DFT results

amorphous oxide of In and Ga in the atomic ratio 1:5, Ga atom (neighbours O at 1.84, 1.85, 1.86 and 1.87 Å; nearest metal Ga at 3.07 Å; 4.65 Å from the defect) at an O vacancy (charge +1; the missing O was bonded to 1 In and 2 Ga; nearest metals Ga at 1.5 Å, Ga at 2.0 Å, In at 2.5 Å, Ga at 3.3 Å and Ga at 3.6 Å) / HSE06 on r²SCAN geometries (remark: not checked against measurements; a learned potential made the glass; this method's Ga and In couplings were 30 to 70% too small in two measured radicals; the isotropic part lacks core polarization; this form is never the stable one in HSE06) / ⁶⁹Ga Fermi-contact hyperfine constant 33.7 MHz / principal value of A(⁶⁹Ga) with the smallest magnitude 32.3 MHz / gallium-69 principal hyperfine parameter A of intermediate magnitude 32.7 MHz / principal value of A(⁶⁹Ga) with the largest magnitude 36.1 MHz
a-Ga2O3, Ga atom (neighbours O at 1.84, 1.89, 1.92 and 2.11 Å; H at 1.71 Å; nearest metal Ga at 2.90 Å; 1.71 Å from the defect) at an O vacancy holding one H (charge 0; as H on metal; the missing O was bonded to 4 Ga; nearest metals Ga at 1.6 Å, Ga at 2.0 Å, Ga at 2.2 Å, Ga at 2.2 Å and Ga at 3.3 Å) / HSE06 on r²SCAN geometries (remark: not checked against measurements; a learned potential made the glass; it may ionize in a larger cell; this method's Ga and In couplings were 30 to 70% too small in two measured radicals; the isotropic part lacks core polarization; this form is never the stable one in HSE06) / ⁶⁹Ga Fermi-contact hyperfine constant 482 MHz / principal value of A(⁶⁹Ga) with the smallest magnitude 462 MHz / gallium-69 principal hyperfine parameter A of intermediate magnitude 463 MHz / principal value of A(⁶⁹Ga) with the largest magnitude 523 MHz
a-InGaZnO4, Ga atom (neighbours O at 1.85, 1.87 and 1.92 Å; nearest metal Zn at 3.12 Å; 1.91 Å from the defect) with the most spin in its sphere at an O vacancy holding one H (charge 0; as H on metal; the missing O was bonded to 2 Ga and 1 Zn; nearest metals Zn at 1.8 Å, Ga at 1.9 Å, Ga at 1.9 Å, Zn at 3.2 Å and In at 3.3 Å) / DFT (r2SCAN) (remark: not checked against measurements; a learned potential made the glass; it may ionize in a larger cell; this method's Ga and In couplings were 30 to 70% too small in two measured radicals; the isotropic part lacks core polarization; this form is never the stable one in HSE06) / ⁶⁹Ga Fermi-contact hyperfine constant 3193 MHz / principal value of A(⁶⁹Ga) with the smallest magnitude 3119 MHz / gallium-69 principal hyperfine parameter A of intermediate magnitude 3119 MHz / principal value of A(⁶⁹Ga) with the largest magnitude 3342 MHz
amorphous oxide of Ga and Zn in the atomic ratio 5:1, Ga atom (neighbours O at 1.91, 1.92, 2.00 and 2.02 Å; nearest metal Ga at 2.87 Å; 1.79 Å from the defect) with the most spin in its sphere at an O vacancy (charge +1; the missing O was bonded to 2 Ga and 1 Zn; nearest metals Ga at 1.8 Å, Ga at 2.1 Å, Zn at 2.4 Å, Ga at 2.8 Å and Ga at 3.2 Å) / LAK on r²SCAN geometries (remark: not checked against measurements; a learned potential made the glass; the isotropic part lacks core polarization; this form is never the stable one in HSE06) / ⁶⁹Ga Fermi-contact hyperfine constant 2527 MHz / principal value of A(⁶⁹Ga) with the smallest magnitude 2478 MHz / gallium-69 principal hyperfine parameter A of intermediate magnitude 2483 MHz / principal value of A(⁶⁹Ga) with the largest magnitude 2622 MHz
amorphous indium gallium zinc oxide with an atomic ratio of In:Ga:Zn = 1:3:6, Ga atom (neighbours O at 1.78, 1.78 and 1.86 Å; nearest metal Zn at 3.03 Å; 1.82 Å from the defect) with the most spin in its sphere at an O vacancy (charge +1; the missing O was bonded to 1 Ga and 3 Zn; nearest metals Ga at 1.8 Å, Zn at 1.9 Å, Zn at 2.1 Å, Zn at 2.6 Å and Zn at 3.3 Å) / LAK on r²SCAN geometries (remark: not checked against measurements; a learned potential made the glass; the isotropic part lacks core polarization; this form is never the stable one in HSE06) / ⁶⁹Ga Fermi-contact hyperfine constant 555 MHz / principal value of A(⁶⁹Ga) with the smallest magnitude 509 MHz / gallium-69 principal hyperfine parameter A of intermediate magnitude 513 MHz / principal value of A(⁶⁹Ga) with the largest magnitude 643 MHz
amorphous indium gallium zinc oxide with an atomic ratio of In:Ga:Zn = 1:3:2, Ga atom (neighbours O at 1.82, 1.83 and 1.85 Å; nearest metal Ga at 2.91 Å; 1.92 Å from the defect) with the most spin in its sphere at an O vacancy (charge +1; the missing O was bonded to 2 Ga and 1 Zn; nearest metals Ga at 1.6 Å, Ga at 1.9 Å, Zn at 2.1 Å, Zn at 3.8 Å and Ga at 3.8 Å) / LAK on r²SCAN geometries (remark: not checked against measurements; a learned potential made the glass; the isotropic part lacks core polarization; this form is never the stable one in HSE06) / ⁶⁹Ga Fermi-contact hyperfine constant 1116 MHz / principal value of A(⁶⁹Ga) with the smallest magnitude 1054 MHz / gallium-69 principal hyperfine parameter A of intermediate magnitude 1056 MHz / principal value of A(⁶⁹Ga) with the largest magnitude 1239 MHz